DFT results

Formula	Case	Functional	Remark	d_TS(H–O), reacting atoms [angstrom]	d_TS(C–O), reacting atoms [angstrom]	d_TS(C–H), reacting atoms [angstrom]
amorphous SiO2 with 4.1×10¹⁴ OH/cm²	reaction [C8H10O2Si]H* + RuO4 → [C8H10O2Si]ORuO2(OH)* at a full inhibitor layer of trimethoxy(phenyl)silane (bound by SiPh(OMe)3 + H* → SiC8H11O2* + CH4O; 2.1 per nm²), less one molecule per cell,, 1.45 nm² cell	r2SCAN+rVV10	one patch of a glass that a learned potential made; the reference layer relaxed to a lower form; the slab has a lower form	1.18	2.48	1.41